When the reaction O-H* + Ru(tmm)(CO)3 → O-Ru(CO)3(tmm·H)* (Ru(tmm)(CO)3 = tricarbonyl(trimethylenemethane)ruthenium) at a full inhibitor layer of pivalic acid (bound by tBuCOOH + OH* → C5H9O2* + H2O; 0.7 per nm²) on methylated amorphous SiO₂ as a model for SiOCH, with 2.8 Si–CH₃ nm⁻² and 1.4 OH nm⁻² (1.45 nm² surface unit cell, gas-phase pressure of 10 Pa) is calculated with transition-state theory on rev-vdW-DF2//r2SCAN+rVV10 (remark: not checked against measurements; one patch of a glass that a learned potential made; the product can fall back, so it assumes a further step that takes 1 s; the slab may have a lower form; with estimated vibrations), the log10(net TOF / s⁻¹) at 150 °C, without competing reactions is -14.9, the log10(net TOF / s⁻¹) at 250 °C, without competing reactions is -14.8 and the log10(net TOF / s⁻¹) at 350 °C, without competing reactions is -14.6.